Computed values

When intermetallic Ca2Au3Zn2 (C2/m) is calculated with r2SCAN, the width of the photon-energy range with hyperbolic dispersion is 0.00 eV and the average interband contribution to Im(ε) in the 800–2500 nm range is 35.
When V2Ni9Ag (P4/mmm) is calculated with r2SCAN, the width of the photon-energy range with hyperbolic dispersion is 0.00 eV and the average interband contribution to Im(ε) in the 800–2500 nm range is 70.
We ran r2SCAN on intermetallic Zr4RhGa (I422) and found that its width of the photon-energy range with hyperbolic dispersion is 0.00 eV and its average interband contribution to Im(ε) in the 800–2500 nm range is 60.
When intermetallic BaNi2Al5 (Immm) is calculated with r2SCAN, the width of the photon-energy range with hyperbolic dispersion is 0.00 eV and the average interband contribution to Im(ε) in the 800–2500 nm range is 32.
We ran r2SCAN on intermetallic BaSrCa2In2 (P-3m1) and found that its width of the photon-energy range with hyperbolic dispersion is 0.00 eV and its average interband contribution to Im(ε) in the 800–2500 nm range is 23.
We ran r2SCAN+rVV10 on CsIr2Sb2 (cesium iridium antimonide) (I4/mmm) and found that its width of the photon-energy range with hyperbolic dispersion is 0.08 eV and its average interband contribution to Im(ε) in the 800–2500 nm range is 4.4.
We ran r2SCAN on Sc3HfAu4 (R-3m) and found that its width of the photon-energy range with hyperbolic dispersion is 0.00 eV and its average interband contribution to Im(ε) in the 800–2500 nm range is 22.
We ran r2SCAN on intermetallic Sc4Pd3Ga (R-3m) and found that its width of the photon-energy range with hyperbolic dispersion is 0.00 eV and its average interband contribution to Im(ε) in the 800–2500 nm range is 31.
When intermetallic ScZr3Ni8 (R3m) is calculated with r2SCAN, the width of the photon-energy range with hyperbolic dispersion is 0.00 eV and the average interband contribution to Im(ε) in the 800–2500 nm range is 56.
We ran r2SCAN on BaIrIn6 (P4/mmm) and found that its width of the photon-energy range with hyperbolic dispersion is 0.00 eV and its average interband contribution to Im(ε) in the 800–2500 nm range is 34.
We ran r2SCAN on intermetallic Sr2Ag5Al5 (Amm2) and found that its width of the photon-energy range with hyperbolic dispersion is 0.00 eV and its average interband contribution to Im(ε) in the 800–2500 nm range is 37.
When intermetallic Ni3Cu3Zn2 (Pmmm) is calculated with r2SCAN, the width of the photon-energy range with hyperbolic dispersion is 0.00 eV and the average interband contribution to Im(ε) in the 800–2500 nm range is 37.